1. h-BN, C$_{B}$-C$_{B}$ associate, at the measured lattice, charge +1, spin 1/2, about C2v symmetry, nucleus: B with 3 N at 1.42 to 1.52 Å, 2.49 Å from the atom with the most spin: PBEsol on HSE06 geometries a$_{iso}$(¹¹B) 0.24 MHz, A$_{dip}$(¹¹B) (A∥ = A$_{iso}$ + 2A_dip) -0.36 MHz, C$_{Q}$(¹¹B) 3.18 MHz, N↑ − N↓ in the atom's Voronoi cell 0.002 electrons